DFT results

pyrope (Al₂Mg₃Si₃O₁₂), on the r2SCAN structure / HSE06 / calculated direct band gap: 7.11 eV [experimental value: band gap 8.7 eV (pyrope, 300 K, normal-incidence specular reflectance)]
cubic CsPbCl3 in Pm-3m / HSE06 / calculated direct band gap: 2.86 eV